First-principles data

Compound; Symmetry; System; Functional; Remark; Highest zone-center phonon [cm⁻¹]
Pt4Zn3Al; I4/mmm; -; DFT-PBEsol; without LO-TO splitting; 308
Pd3PtSr2; R-3m, rhombohedral; -1.6% biaxial strain parallel to (10-10); PET-MAD-S 1.6 (machine-learned potential); without LO-TO splitting; 219
Al2AgSc3; P4/mmm, tetragonal; -; HISS; "doubtful: it relaxed to a cell whose proportions differ from the given one's by over 8%; without LO-TO splitting"; 290
cobalt distannide (CoSn2); I4/mcm, tetragonal; -3% strain applied along the [110] axis; DFT-HSE06; without LO-TO splitting; 239
ZrGa2-type Al2Ti; -; -3% equibiaxial strain in (100), other strain components zero; DFT-r2SCAN; without LO-TO splitting; 402
RbCsGe2F6; Pm, monoclinic; cell parameters taken from CsKGe2F6; DFT-PBEsol; without LO-TO splitting; 543
Ge4Sn2S4TeSe; Cm; -1.5% biaxial strain in the (001) plane; DFT-PBEsol; without LO-TO splitting; 249
ZnHgCd2Se4; P-4m2, tetragonal; -; Stillinger-Weber (force field); without LO-TO splitting; 307
Hf3Se4Te2; C2/m; -3% biaxial strain in the (100) plane; r²SCAN+D3(BJ); without LO-TO splitting; 220
Cd3PbSeTe3; R3m; -; DFT-PBEsol; without LO-TO splitting; 155
Ti3PbB; Pm-3m; on the lattice of Ti3GaB; DFT-PBEsol; without LO-TO splitting; 728
Si3CGe2; I-4m2, tetragonal; -3.6% strain along [110], no Poisson relaxation; DFT-r2SCAN; without LO-TO splitting; 612
LiNCO; Cmcm, orthorhombic; -; HSE06+D3(BJ); without LO-TO splitting; 2305
AlIr4Ti5; P4/mmm, tetragonal; -; DFT-PBEsol; without LO-TO splitting; 339
AlNiMnW; F-43m, cubic; -; DFT-HSE06; without LO-TO splitting; 333
CuRbCs4O2Te; P4/mmm, tetragonal; shear strain of +3.38% between the [110] and [001] directions; DFT-PBEsol; without LO-TO splitting; 608
Zr3Pt2; P-3m1; -; DFT-r2SCAN; without LO-TO splitting; 181
GaPtRh2; P4/mmm, tetragonal; cell parameters taken from Rh2PtSn; DFT-r2SCAN; without LO-TO splitting; 172
Zn2MgSrBa2Se6; C2/m, monoclinic; -; PET-OMat-S (machine-learned potential); without LO-TO splitting; 224
Al5N2P3; Imm2, orthorhombic; -; PET-OMat-S (machine-learned potential); without LO-TO splitting; 677
SnCa2GeS4; P2/m, monoclinic; -; DFT-HSE06; without LO-TO splitting; 266
Ni3SnN; Pm-3m; +3% biaxial strain in the (111) plane; DFT-HSE06; without LO-TO splitting; 516
PtNi; R-3m, rhombohedral; +2.25% equibiaxial strain in (10-10), other strain components zero; DFT-r2SCAN; without LO-TO splitting; 197
CdLiPTe4; I-4, tetragonal; -2.4% strain along [110], no Poisson relaxation; DFT-r2SCAN; without LO-TO splitting; 357